DFT results

Crystal	Case	Functional	Remark	Result
ZnO (P63mc) with As on 1.39% of the Zn sites (5.9×10²⁰ cm⁻³)	periodic array of neutral dopants, at the undoped r2SCAN lattice, site symmetry m, no spin-orbit coupling	TASK on r²SCAN geometries	the same calculation in HSE06 missed its lab check; another form is close in energy, and other methods may prefer it	rise of the absorption edge (undoped host with as many electrons in rigid bands) 0.882 eV; optical effective mass (undoped host with as many electrons in rigid bands) 0.398 m_e; unscreened plasma energy (undoped host with as many electrons in rigid bands) 1.43 eV
SiH3CH3* → SiH2CH3* + H* on Ni/Si-terminated NiSi(111) with 1.9 Cp/nm² preadsorbed	slab cell with a surface area of 1.54 nm²	harmonic transition-state theory on optB88-vdW//rev-vdW-DF2	the same calculation in rev-vdW-DF2 missed its lab check on clean surfaces' barriers	log10 of the backward rate constant in s⁻¹ (300 °C, per site at unit coverages) -1.2